Computed values

DFT-r2SCAN gives the point defect Hf_Y in YP5 [P21/m] (1-in-6 replacement) an a of 4.924 Å, a cell length b of 9.355 Å, a unit-cell edge length c of 5.309 Å, a mean distance between the dopant and its 8 nearest neighbours of 2.836 Å and a relative change in mean atomic volume of -2.612 %.